Q: What does r2SCAN+rVV10 give for the reaction O-H* + MoOF4 → O-MoOF3* + HF at a full inhibitor layer of (dimethylamino)trimethylsilane (bound by SiMe3(NMe2) + H* → SiC3H9* + C2H7N; 2.8 per nm²) on amorphous SiO2 surface bearing 4.1 OH groups per nm² (1.45 nm² of surface per supercell) (remark: not checked against measurements; an unconfirmed saddle; one patch of a glass that a learned potential made; the slab has a lower form)?
A: The E_TS relative to the separated reactants is 0.86 eV, the activation barrier from the adsorbed state is 1.37 eV and the change in transition-state energy on inhibition, inhibited minus uninhibited, most favourable site on each surface is 1.45 eV.

Task: estimate the r2SCAN+rVV10 result for the reaction N-H* + HfCl4 → N-HfCl3* + HCl at a full inhibitor layer of benzenethiol (bound by PhSH + NH2* → C6H5S* + NH3; 3.4 per nm²), less one molecule per cell, on amorphous Si3N4 with surface densities of 4.3 NH2 and 4.3 NH per nm² (1.16 nm² of surface per supercell) (remark: not checked against measurements; its edge-sharing tetrahedra may be unusually reactive; one patch of a glass that a learned potential made; the slab has a lower form).
Answer: E_TS relative to the separated reactants 0.12 eV, activation barrier from the adsorbed state 1.47 eV, change in transition-state energy on inhibition, inhibited minus uninhibited, most favourable site on each surface 1.41 eV, ΔE_rxn (separated reactants → adsorbed products) -0.38 eV and reaction energy including product desorption, relative to the separated reactants 0.08 eV

Task: estimate the ωB97M-V//r2SCAN+rVV10 result for the reaction [CH3O3S]* + HfCp(NMe2)3 → NMe2* + [CH3O3S]Hf(C5H5)(NMe2)2* (HfCp(NMe2)3 = (cyclopentadienyl)tris(dimethylamido)hafnium) at a full inhibitor layer of methanesulfonic acid (bound by MeSO3H + OH* → CH3SO3* + H2O; 4.2 per nm²), less one molecule per cell, on amorphous HfO2 surface bearing 6.7 OH groups per nm² (1.19 nm² of surface per supercell) (remark: not checked against measurements; from a constrained structure, not a true saddle; one patch of a glass that a learned potential made; the reference layer relaxed to a lower form).
Answer: E_TS relative to the separated reactants 0.69 eV and activation barrier from the adsorbed state 1.73 eV

Q: What does HSE06-D3(BJ)//r2SCAN+rVV10 give for the reaction F* + MoOCl4 → MoOFCl4* (bound by one of its O in the place of that F) on amorphous Al2O3 surface with 7.2 F atoms per nm² (1.11 nm² of surface per supercell) (remark: r2SCAN+rVV10 missed its lab check on barriers; one patch of a glass that a learned potential made; the slab has a lower form)?
A: The E_TS relative to the separated reactants is -0.14 eV.

Q: What does RPBE//r2SCAN+rVV10 give for the reaction Ru(EtCp)2 → Ru(EtCp)* + EtCp* (Ru(EtCp)2 = bis(ethylcyclopentadienyl)ruthenium) on clean (110) facet of Mo (1.12 nm² of surface per supercell) (remark: r2SCAN+rVV10 missed its lab check on barriers; a higher saddle may lie on the way; crowded by its periodic images)?
A: The E_TS relative to the separated reactants is 0.56 eV.

Task: estimate the optB88-vdW//r2SCAN+rVV10 result for the reaction HfCl4 → HfCl3* + Cl* at a full inhibitor layer of benzaldehyde (bound by benzaldehyde → C7H5O* + ½ H2; 2.5 per nm²) on clean (0001) facet of Ru (1.57 nm² of surface per supercell) (remark: not checked against measurements; the inhibitors move aside, over an unknown barrier).
Answer: E_TS relative to the separated reactants 0.03 eV, activation barrier from the adsorbed state 1.25 eV, change in transition-state energy on inhibition, inhibited minus uninhibited, most favourable site on each surface 2.27 eV and ΔE_rxn (separated reactants → adsorbed products) -0.83 eV

Task: estimate the rev-vdW-DF2//r2SCAN+rVV10 result for the reaction MoCl5 → MoCl5* (between the inhibitors) at a full inhibitor layer of hexanethiol (bound by HexSH → C6H13S* + ½ H2; 6.1 per nm²), less one molecule per cell, on clean (110) facet of W (1.48 nm² of surface per supercell) (remark: not checked against measurements; the inhibitors move aside, over an unknown barrier; the reference layer relaxed to a lower form; the top may be a constrained point on the way into the layer).
Answer: E_TS relative to the separated reactants -0.04 eV

Task: estimate the rev-vdW-DF2 on r2SCAN+rVV10 geometries result for the reaction Si-CH3 + HF → Si-F + CH4 of one molecule with one Si-CH3 bond in amorphous hydrogenated silicon carbonitride (a-SiCN:H) containing 39 at.% hydrogen (Si36N22C28H54 model) (single site chosen for a low-energy transition state: bond length 1.86 Å, Si under attack with 2 N and 2 C neighbors, departing C with 3 H and 1 Si neighbors and angles to the bond of 110°, 111° and 112°) (remark: barely checked against measurements; the glass is a bond-switching model; probably about 0.2 eV too low, to judge by coupled cluster on molecules).
Answer: energy of the activated complex relative to the free gas and the bare glass 1.08 eV and barrier height from the molecule's lowest-energy configuration adjacent to the bond 1.28 eV

Task: estimate the optB88-vdW//r2SCAN+rVV10 result for the reaction [C4H9S]* + Ru(EtCp)2 → EtCp* + [C4H9S]Ru(EtCp) (Ru(EtCp)2 = bis(ethylcyclopentadienyl)ruthenium) at a full inhibitor layer of butanethiol (bound by BuSH → C4H9S* + ½ H2; 5.6 per nm²), less one molecule per cell, on clean TiN (100) facet (1.78 nm² of surface per supercell) (remark: not checked against measurements; from a constrained structure, not a true saddle; the reference layer relaxed to a lower form).
Answer: E_TS relative to the separated reactants 4.01 eV and activation barrier from the adsorbed state 4.85 eV

Q: What does r2SCAN+rVV10 give for the reaction Si-F + HF → Si-F + HF of one molecule with one Si-F bond in fluorinated silica glass (SiOF) at 7 at.% F (simulated as Si36F8O68) (lowest value found among bonds of this type) (remark: barely checked against measurements; the glass is a bond-switching model; probably about 0.2 eV too low, to judge by coupled cluster on molecules)?
A: The energy of the activated complex relative to the free gas and the bare glass is 0.95 eV.

Task: estimate the rev-vdW-DF2//r2SCAN+rVV10 result for the reaction [C2H3O2]* + Hf(NMe2)4 → NMe2* + [C2H3O2]Hf(NMe2)3* (Hf(NMe2)4 = tetrakis(dimethylamido)hafnium) at a full inhibitor layer of acetic acid (bound by AcOH → C2H3O2* + ½ H2; 6.7 per nm²), less one molecule per cell, on bare Cu(111) (1.48 nm² cell) (remark: not checked against measurements; the top may be a constrained point on the way into the layer).
Answer: E_TS relative to the separated reactants -0.14 eV